formula, space group, case, functional, remark, computed band gap [eV], experiment
NbRbCs2OF5, I4mm, "(100) face, 13.3 Å thick layer", HISS, -, 0.00, -
bct Sn, I4/mmm, -, HSE06, -, 0.00, "Sn (α): band gap = 0.0 eV (0 K, direct)"
IrRu2, P-3m1, "(10-10) face, 4.7 Å thick layer", LDA, -, 0.00, -
Cu3Ti2Si, P63/mmc, "(10-10) face, 12.6 Å thick layer", PBEsol, -, 0.00, -
NiAs-type NbS, -, -, HSE12s, -, 0.00, -
GeSe2, Fdd2, -, DD-RSH-CAM, -, 2.84, "GeSe2 (amorphous): optical gap = 2.18 eV (298 K, Tauc gap)"
CrLaAs2, -, "(11-20) slab, thickness t ≈ 8 Å (ordered-cell indices), Y substitution at the outermost La sites", r²SCAN, -, 0.00, -
Fe2Ge8As3P5, P1, -, r²SCAN, -, 0.93, -
CuRbO2, Cmcm, "(100) face, 4.9 Å thick layer", HSE06, -, 3.09, -
Ir4In2CaGe4, -, "(001) slab, thickness t ≈ 13 Å (ordered-cell indices), Pb substitution at the outermost Ge sites", HSE06, -, 0.00, -
YbB6, Pm-3m, "(110) face, 5.8 Å thick layer", N12, 4f levels left out, 0.00, "bulk YbB6 (Pm-3m): band gap = 0.3 eV (approximate, B 2p to Yb 5d)"
AuSb, Fm-3m, "(110) face, 6.0 Å thick layer", PBEsol, -, 0.00, -
TaMoRh8, Cmmm, -, PBEsol, -, 0.00, -
CuY3O, Cmcm, "(100) face, 5.3 Å thick layer", BEEF-vdW, -, 0.00, -
La2PtPd, -, "(11-20) film, about 8 Å thick ({110} on the underlying cubic axes), with Y for the outermost La", HSE06, -, 0.00, -
ZrHf3C2N2, C2/m, "(010) face, 6.5 Å thick layer", HSE06, -, 0.00, -